First-principles data

Ba(OH)I [Pnma]; r²SCAN+rVV10; volume 24.6 Å³ per atom
half-Heusler BiNiLu; r²SCAN; mean on site force constant (Lu) 130 N/m; mean on site force constant (Ni) 97 N/m; mean on site force constant (Bi) 145 N/m
MgGa2Te4 [P-42m], at 600 K; r²SCAN+rVV10; lattice thermal conductivity 2.6 W/(m K); isotopically pure lattice thermal conductivity 2.7 W/(m K); lattice thermal conductivity in 100 nm grains 1.9 W/(m K); lattice thermal diffusivity 2.0 mm²/s; isochoric heat capacity 1.29 MJ/(m³ K); heat capacity weighted anharmonic linewidth percent of frequency 2.0
CaSnTeO6 [P312], holes; r²SCAN with spin–orbit coupling (remark: The holes are so heavy that they may hop rather than move in bands, which the calculation assumes); Seebeck coefficient at 900 K (doping 1e+18 per cm³) 884 μV/K; Seebeck coefficient at 900 K (doping 1e+19 per cm³) 685 μV/K; Seebeck coefficient at 900 K (doping 1e+20 per cm³) 487 μV/K; Seebeck coefficient at 900 K (doping 1e+21 per cm³) 290 μV/K